Simulation summary

r2SCAN meta-GGA predicts that trigonal Ti4CP3 (P-3m1) has a net magnetic moment of 0.00 μB/atom.